Simulation summary

* an O vacancy with added H near the interface of monoclinic HfO2(001) on amorphous SiO2, 2.5 Å into the monoclinic HfO2 from interface 1: r²SCAN (remark: one site in one model; includes a wider rearrangement of the stack; not checked against measurements) binding energy (positive if bound) relative to interstitial H 4.7 Å into the monoclinic HfO2 (Fermi level at the CBM of monoclinic HfO2) 0.82 eV